First-principles data

Task: estimate the LDA result for Sn3S4Te2 in P-3m1.
Answer: density of states within about 0.2 eV of the Fermi energy 0.298 states/eV per atom

Q: What does HSE06 give for Pd6MnNb in P4/mmm?
A: The density of states within about 0.2 eV of the Fermi energy is 0.172 states/eV per atom, the spin polarization near the Fermi level is 10.03 % and the max. atomic spin moment m_s is 4.555 μB.

Task: estimate the r2SCAN result for layered perovskite MoSr2O4 (applied [110]–[001] shear of +3.6%).
Answer: density of states within about 0.2 eV of the Fermi energy 0.336 states/eV per atom, elastic strain energy 3.636 meV per atom and tangential stress 2.292 GPa

Task: estimate the v2-sregTM result for Ni2PdCuSn4 in P-3m1.
Answer: density of states within about 0.2 eV of the Fermi energy 0.490 states/eV per atom

Q: What does rev-vdW-DF2 give for In2Au3PdCa2 in P3m1?
A: The density of states within about 0.2 eV of the Fermi energy is 0.479 states/eV per atom.

Task: estimate the PBEsol result for Nb2Mo5 in I4/mmm (+1.6% uniaxial strain along [110], other dimensions held).
Answer: density of states within about 0.2 eV of the Fermi energy 0.540 states/eV per atom, elastic strain energy 4.787 meV per atom and applied uniaxial stress (σ > 0 for tension) 5.798 GPa

Task: estimate the MS-B86bl result for ordered ZrGa0.75Al0.25 in Pmm2.
Answer: density of states within about 0.2 eV of the Fermi energy 0.635 states/eV per atom

Task: estimate the optB88-vdW result for Cu3FeTa4 in P4/mmm.
Answer: density of states within about 0.2 eV of the Fermi energy 1.040 states/eV per atom